- Au2Pd9Mo [I4/mmm]: MACE-MPA-0 (machine-learned potential) polycrystalline shear modulus in the Voigt-Reuss-Hill approximation 60.73 GPa, VRH-averaged elastic modulus E 162.1 GPa, C11 255.4 GPa, C12 89.97 GPa, C13 142.6 GPa, C33 212.6 GPa